Crystal	System	Method	Density of states within about 0.2 eV of the Fermi level [states/eV per atom]
WReSeS3	two-dimensional structure, +2% uniaxial strain along a shortest lattice vector	TASK	0.520